formula	space group	case	functional	remark	substitution energy E_sub [eV]
cubic Ca4MgAu	F-43m	Li_Mg center, site fraction 1/4	DFT (PBEsol)	-	0.19
hexagonal SrCu3Si2	P63/mmc	Al_Si center, site fraction 1/12	WC	doubtful: it includes the strain energy of another functional's geometry	0.15